Simulation summary

crystal; case; functional; remark; result
aluminum-doped SiGe (F-43m) with a dopant concentration of 8.7×10²⁰ atoms/cm³ (3.7% of the germanium replaced); ordered alloy, periodic array of neutral dopants, at the undoped r2SCAN lattice, no spin-orbit coupling; HSE06 on r2SCAN geometries; not checked against measurements; dopant scattering potential for holes (rms matrix element times cell volume, between states 0.65 Å⁻¹ apart and 0.43 eV from the band edge) 42 eV Å³
cadmium-doped GaAs (F-43m) with a dopant concentration of 6.9×10²⁰ atoms/cm³ (3.12% of the gallium replaced); periodic array of neutral dopants, at the undoped r2SCAN lattice, no spin-orbit coupling; HSE06 on r2SCAN geometries; not checked against measurements; dopant scattering potential for holes (rms matrix element times cell volume, between states 0.55 Å⁻¹ apart and 0.27 eV from the band edge) 78 eV Å³
SiGe (F-43m) with a substitutional aluminum concentration of 1.5×10²¹ cm⁻³ (6.25% of the germanium sublattice); ordered alloy, periodic array of neutral dopants, at the undoped r2SCAN lattice, no spin-orbit coupling; DFT-r2SCAN; not checked against measurements; dopant scattering potential for holes (rms matrix element times cell volume, between states 0.80 Å⁻¹ apart and 0.36 eV from the band edge) 82 eV Å³
magnesium-doped InP (F-43m) with a dopant concentration of 7.3×10²⁰ atoms/cm³ (3.7% of the indium replaced); periodic array of neutral dopants, at the undoped r2SCAN+rVV10 lattice, no spin-orbit coupling; LAK on r2SCAN geometries; not checked against measurements; dopant scattering potential for holes (rms matrix element times cell volume, between states 0.62 Å⁻¹ apart and 0.28 eV from the band edge) 7 eV Å³
InAs (F-43m) with Zn on 6.25% of the In sites (1.1×10²¹ cm⁻³); periodic array of neutral dopants, at the undoped r2SCAN+rVV10 lattice, no spin-orbit coupling; DFT-r2SCAN; not checked against measurements; dopant scattering potential for holes (rms matrix element times cell volume, between states 0.73 Å⁻¹ apart and 0.26 eV from the band edge) 36 eV Å³
Si3Ge:B (P-4m2, [B] = 2.5×10²⁰ cm⁻³, 2.08% of Ge sites); ordered alloy, periodic array of neutral dopants, at the undoped r2SCAN lattice, no spin-orbit coupling; TASK on r2SCAN geometries; not checked against measurements; dopant scattering potential for holes (rms matrix element times cell volume, between states 0.40 Å⁻¹ apart and 0.08 eV from the band edge) 65 eV Å³
2H-MoS2 (P63/mmc) with a substitutional As_S density of 3.7×10²⁰ cm⁻³ (1% of the S sublattice); bulk layered crystal, periodic array of neutral dopants, at the undoped r2SCAN+rVV10 lattice, no spin-orbit coupling; r2SCAN on r2SCAN+rVV10 geometries; not checked against measurements; dopant scattering potential for holes (rms matrix element times cell volume, between states 0.46 Å⁻¹ apart and 0.31 eV from the band edge) 89 eV Å³
germanium-doped InP (F-43m) with a dopant concentration of 6.1×10²⁰ atoms/cm³ (3.12% of the phosphorus replaced); periodic array of neutral dopants, at the undoped r2SCAN+rVV10 lattice, no spin-orbit coupling; HSE06 on r2SCAN geometries; not checked against measurements; dopant scattering potential for holes (rms matrix element times cell volume, between states 0.53 Å⁻¹ apart and 0.23 eV from the band edge) 140 eV Å³